## monoclinic Ag3 Pd1 Ta2 [Pm, monoclinic]
PBEsol results
avg. distance from Pd to its 10 NNs: 2.830 angstrom
avg. distance from Ag to its 10 NNs: 2.837 angstrom